DFT results

We ran transition-state theory on HSE06-D3(BJ)//r²SCAN+rVV10 on bis(cyclopentadienyl)dihydridomolybdenum adsorbed on a full inhibitor layer of (dimethylamino)trimethylsilane (bound by SiMe3(NMe2) + H* → SiC3H9* + C2H7N; 2.8 per nm²) on a-SiO$_{2}$ (4.1 OH/nm²) (slab cell with a surface area of 1.45 nm²) (remark: not checked against measurements; one patch of a glass that a learned potential made; the slab has a lower form; with estimated vibrations) and found that its Arrhenius activation energy E$_{a}$,des for desorption of the intact molecule, T = 250 °C is 0.53 eV, its lg(k$_{des}$/s⁻¹), molecular desorption, T = 150 °C is 10.7, its lg(k$_{des}$/s⁻¹), molecular desorption, T = 250 °C is 11.9 and its lg(k$_{des}$/s⁻¹), molecular desorption, T = 350 °C is 12.7.